Q: What does r²SCAN with hybrid band edges give for a-Ta0.9Al0.1O2.4 on GaAs (remark: a learned potential made the glass; this method failed its lab check)?
A: The conduction band offset (CBO, the insulator relative to the semiconductor) is 1.259 eV and the valence band offset (VBO, barrier for holes) is 3.256 eV.